Formula; Space group; expt.; Functional; Bulk elastic modulus [GPa]
BaCuBi; P-6m2; -; PET-MAD-S 1.6 (machine-learned potential); 46
NiRhFeMo; I-4m2; -; DFT (PBEsol); 256
Au4K3Cs; Im-3m; -; PET-OMAD-S+D3(BJ) (machine-learned potential); 23
In5NiCo4; P4/mmm; -; DFT (PBEsol); 146
RhZrMg2; P4mm; -; DFT (PBEsol); 68
Ag10TiHf; I4/mmm; -; SevenNet-0 (machine-learned potential); 93
MnCo2Bi3S6; C2/m; -; DFT (PBEsol); 89
Al8Mo2Nb; C2/m; -; DFT (PBEsol); 143
Al4GaCo5; P4/mmm; -; PET-OMat-S (machine-learned potential); 175
FeSi2; P42/mnm; FeSi2 (Cmce): bulk modulus = 243.5 GPa; DFT (PBEsol); 151
NbTaIn2O8; P2; -; r2SCAN meta-GGA; 186
PdV8; I4/mmm; -; PET-OMat-S (machine-learned potential); 177